Compound  System  Method  Remark  Initial-state ΔBE(Ga 1s) vs. the Ga mean in the defect-free film [eV]  Initial-state contribution to the Ga 1s binding energy shift, referenced to the same atom with no defect present [eV]
amorphous Ga-Zn-O with Ga:Zn = 2:1  Ga atom (bonded to 4 O; 3.33 Å from the defect) at an O vacancy holding two H (charge 0; as two H on metals; the missing O was bonded to 3 Ga; nearest metals Ga at 1.8 Å, Ga at 2.1 Å, Ga at 2.2 Å, Zn at 3.4 Å and Ga at 3.5 Å)  r²SCAN  not checked against measurements; a learned potential made the glass; with the core hole its sign may differ  -0.10  0.05
amorphous Ga2O3 (a-Ga2O3)  Ga atom (bonded to 4 O; 2.38 Å from the defect) at an O vacancy holding two H (charge +2; as one H on metal and a hydroxyl; the missing O was bonded to 3 Ga; nearest metals Ga at 1.9 Å, Ga at 2.3 Å, Ga at 2.5 Å, Ga at 2.7 Å and Ga at 2.9 Å)  r²SCAN  not checked against measurements; a learned potential made the glass; without the cell's charged background, about 0.2 eV higher per unit of positive charge; with the core hole its sign may differ  0.37  0.43